Computed values

## bare TiN (100) substrate, surface Ti atom (bonded to 5 N, and to Si of the adsorbate; 0.1 Å below the adsorbate-free surface's top heavy atom) beside reacted SiHCl3 (split into Cl2HSi (on Ti) and Cl (on Ti)), coverage 0.86 per nm²
r2SCAN+rVV10 results
remark: other products may be lower
shortest Ti–N bond length: 2.09 angstrom
length of the longest titanium–nitrogen bond: 2.16 angstrom
interatomic distance of the Ti-Si bond (substrate to adsorbate): 2.62 angstrom